## Nb$_4$CoIr$_3$Pb$_4$ (P$\bar{4}$3m)
HSE06 hybrid DFT results
elastic Debye temperature: 279.0 K

## NaNi$_2$In$_2$ (P$\bar{1}$)
GGA-PBEsol results
elastic Debye temperature: 220.1 K

## Sr$_3$PSb (Pmmn)
r2SCAN meta-GGA results
elastic Debye temperature: 242.9 K

## HfTaGa (Ima2)
GGA-PBEsol results
elastic Debye temperature: 354.9 K

## Ti$_8$AlSb$_2$ (C2/m)
GGA-PBEsol results
elastic Debye temperature: 308.4 K

## Ti$_2$NiPtGe$_2$ (P$\bar{4}$m2)
r2SCAN meta-GGA results
elastic Debye temperature: 400.2 K

## PdPt$_5$CoAl$_2$ (Fmm2)
EAM (force field) results
elastic Debye temperature: 285.1 K

## BaSrPt2Te2 (Imm2)
SOGGA results
elastic Debye temperature: 200.6 K

## Zr2Ta3Si4 (P21/c)
GGA-PBEsol results
elastic Debye temperature: 465.5 K

## Ni$_8$Au$_3$ (C2/m)
EAM (force field) results
elastic Debye temperature: 268.4 K

## V$_3$C (Pnma)
GGA-PBEsol results
elastic Debye temperature: 566.4 K

## FrCsH$_2$O$_2$ (Cm)
PET-MAD-S 1.6 (machine-learned potential) results
elastic Debye temperature: 195.6 K

## MgCdZn$_4$S$_6$ (Cm)
r2SCAN meta-GGA results
elastic Debye temperature: 327.9 K

## LaCuO$_3$ (Pbcm)
GGA-PBEsol results
elastic Debye temperature: 413.9 K

## Ca$_2$Y$_4$AlGaO$_2$ (I4/mmm)
DFT-LDA results
elastic Debye temperature: 436.6 K

## HfZrCoSi$_2$ (C2/m)
GGA-PBEsol results
elastic Debye temperature: 470.1 K

## HfW2TiO8 (Imm2)
GGA-PBEsol results
elastic Debye temperature: 488.4 K

## Ti$_3$Pt$_2$NiSi$_3$ (Imm2)
GGA-PBEsol results
elastic Debye temperature: 422.0 K

## W$_2$IrPt (P4/mmm)
GGA-PBEsol results
elastic Debye temperature: 403.4 K

## CoV$_2$S$_4$ (C2/m)
GGA-PBEsol results
elastic Debye temperature: 584.5 K

## Mg$_3$SeTe$_2$ (Cc)
GGA-PBEsol results
elastic Debye temperature: 198.5 K

## WNi$_2$Co (Ama2)
r2SCAN meta-GGA results
elastic Debye temperature: 438.9 K

## Mg3PdAu5Zn3 (Imm2)
SevenNet-0 (machine-learned potential) results
remark: doubtful: it relaxed to a cell whose proportions differ from the given one's by over 8%
elastic Debye temperature: 102.7 K

## La$_2$CoSi$_2$ (C2/m)
PET-OMat-S (machine-learned potential) results
elastic Debye temperature: 274.2 K

## SrHfP$_2$ (R3m)
GGA-PBEsol results
elastic Debye temperature: 322.9 K

## CsPbI2Br (Cmc21)
GGA-PBEsol results
elastic Debye temperature: 107.4 K

## Hf$_6$Nb$_6$SnSi$_3$ (R$\bar{3}$)
MACE-MPA-0 (machine-learned potential) results
elastic Debye temperature: 333.7 K

## LaRu$_2$AlO$_6$ (Pmn2$_1$)
GGA-PBEsol results
elastic Debye temperature: 478.1 K

## Hf$_6$Fe$_5$Ni (Immm)
GGA-PBEsol results
elastic Debye temperature: 312.9 K

## SrNiAl$_2$ (R3m)
GGA-PBEsol results
elastic Debye temperature: 354.5 K

## LaInZnTe3 (P21/m)
GGA-PBEsol results
elastic Debye temperature: 164.9 K

## Fe$_5$Ir$_6$Ga (C2/m)
PET-OMat-S (machine-learned potential) results
remark: not the ground state
elastic Debye temperature: 445.4 K